Formula & Case & Method & Remark & Ionization potential [eV] \\
\hline
HfSeTe & atomically thin sheet, +4.8% in-plane biaxial strain & HSE03 & doubtful & 5.50 \\